{"compound": "HgZn2Te3", "space_group": "Cc", "method": "r²SCAN with spin-orbit coupling", "ΔSO (r2SCAN+SOC) [eV]": 0.828, "r2SCAN spin splitting at the valence band maximum [meV]": 0.000, "coefficient of the k-linear term in the valence-band-edge spin splitting calculated with r2SCAN [eV Å]": 0.03, "Rashba contribution to the spin texture at the valence band edge (r2SCAN) [%]": 0.00, "r2SCAN spin splitting at the conduction band minimum [meV]": 0.000}